Computed values

crystal; system; theory; remark; Gibbs energy barrier at 25 °C (largest rise from the reactants or any minimum reached first) [kJ/mol]; log10 of the Eyring rate per bond in s⁻¹ (25 °C, 1 mol/L of preassociated etchant)
Si–Si scission by aqueous HF/H3O⁺ in SiHF2-SiH3 (Si cluster model); 3 further explicit waters, etchant at 1 mol/L, its parts already together, associative path; LC-ωPBE-D3(BJ)/SMD//B3LYP-D4; this method missed its lab check; 130.4; -10.1